Simulation summary

[PET-OMat-S (machine-learned potential)] CdHgBe2S4 (space group P3m1), +1.5% uniaxial strain along [0001]: V/N = 20 A^3/atom
[PW91] Li₂Mg (space group Cmcm): computed energy gap = 0.0 eV
[LDA] MgSe (space group R3m): V/N = 25 A^3/atom
[MACE-MPA-0 (machine-learned potential)] Ba₂AsTaO₆ (space group P4/mmm): Voigt–Reuss–Hill shear modulus = 65.03 GPa, Young's modulus (Voigt–Reuss–Hill average) = 164.6 GPa, single-crystal elastic constant C11 = 236.8 GPa, single-crystal elastic constant C12 = 74.30 GPa, single-crystal elastic constant C13 = 76.71 GPa, single-crystal elastic constant C33 = 148.1 GPa
[PBEsol] Mg4ZrSnO8 (space group F-43m): Poisson's ratio (Hill) = 0.316, longitudinal sound velocity vl (polycrystalline) = 7.211 km s⁻¹, polycrystalline transverse sound velocity = 3.738 km s⁻¹, elastic-constant Debye temperature TD = 553.9 K
[RPBE] MnAs2O6 (space group P-31m): V/N = 11 A^3/atom
[r²SCAN] famatinite (Cu₃SbS₄), -1.5% biaxial strain in the (100) plane: electronic density of states near the Fermi level (within about 0.2 eV) = 0.136 states/eV per atom, strain energy = 2.458 meV/atom, average in-plane normal stress (+ tensile, − compressive) = -1.323 GPa
[PBE] Mg3Sc2N4 (space group C2/c): electron effective mass = 0.36 mₑ
[GW (G0W0 from PBE)] GeO (space group P4/nmm), at 1 GPa: computed energy gap = 1.2 eV
[PBE] MgTiO3 (space group R3m): lattice parameter along the a axis = 5.435 Å, unit-cell parameter c = 7.074 Å, mass density = 3.308 g cm⁻³, mean NN distance = 1.875 Å [experimental value: MgTiO3 (geikielite, R-3): density = 4.05 g/cm³ (natural mineral, specific gravity)]
[PBEsol] SnGe₅O₃Se₃, nanosheet: mean NN distance = 2.094 Å, thickness d from the bottommost to the topmost atom = 2.846 Å, lattice parameter along the a axis = 5.759 Å, b-axis lattice constant = 8.496 Å, average O-site bond length (first coordination sphere) = 2.021 Å
[PBE] ScBiO₃ (space group R3c): electron effective mass = 0.69 mₑ
[PBE] Nb₅C₆ (space group P6₃/mcm), on the lattice of Nb5N6: electronic density of states near the Fermi level (within about 0.4 eV) = 0.388 states/eV per atom
[LDA] MgPdF₄ (space group Cmmm): electronic density of states near the Fermi level (within about 0.2 eV) = 0.879 states/eV per atom
[PBEsol] SnPt₂S₂Te₃Se, nanosheet, +2.4% uniaxial strain along a shortest lattice vector, other dimensions held: hole eff. mass (directional harmonic avg.) = 0.851 mₑ, strain energy = 4.675 meV/atom, uniaxial membrane stress (negative in compression) = 1.570 N/m
[MACE-MPA-0+D3(BJ) (machine-learned potential)] ordered Hg₀.₅Zn₀.₅Te (space group P4̄m2): V/N = 32 A^3/atom
[LDA] Hf₂ZrS₅Se (space group P3m1), -1.5% biaxial strain in the (0001) plane: computed lowest direct bandgap = 0.929 eV
[rigid-ion Morse (force field)] SiZrO₄ (space group I4̄m2), -1.2% biaxial strain in the (001) plane (remark: doubtful: it relaxed to a cell whose proportions differ from the given one's by over 8%): strain energy = 4.174 meV/atom, average in-plane normal stress (+ tensile, − compressive) = -4.781 GPa
[PBEsol] EuSrVO₄ (space group I4mm), +2% uniaxial strain along [100]: unit-cell parameter c = 12.32 Å, mass density = 6.582 g cm⁻³, mean NN distance = 2.066 Å, smallest first-neighbour distance of vanadium = 1.883 Å, longest center-to-vertex distance in the V coordination polyhedron = 2.026 Å, mean transverse normal strain = -0.492 %
[SevenNet-0 (machine-learned potential)] InAsO4 (space group Cmcm): minimum optical phonon frequency ω_min at the Γ point (imaginary modes negative) = 81.06 1/cm
[rev-vdW-DF2] WNbTe4 (space group P-6m2): electronic density of states near the Fermi level (within about 0.2 eV) = 0.583 states/eV per atom, Voigt–Reuss–Hill shear modulus = 26.82 GPa, Young's modulus (Voigt–Reuss–Hill average) = 65.75 GPa, single-crystal elastic constant C11 = 108.4 GPa, single-crystal elastic constant C12 = 33.72 GPa, single-crystal elastic constant C13 = 16.39 GPa
[HSE06@PBE] ordered ZrS₀.₂₅Se₁.₇₅, nanosheet, -1.5% biaxial strain in its plane: ionization energy = 6.0 eV
[PBE] NaY₂ScS₄ (space group C2/m), -3% uniaxial strain along [010]: lattice parameter along the a axis = 12.94 Å, b-axis lattice constant = 3.756 Å, unit-cell parameter c = 6.801 Å, mass density = 3.832 g cm⁻³, mean NN distance = 2.686 Å, smallest first-neighbour distance of sodium = 2.759 Å
[PBEsol] Sc3YB2N6 (space group Cm): electron effective mass = 1.27 mₑ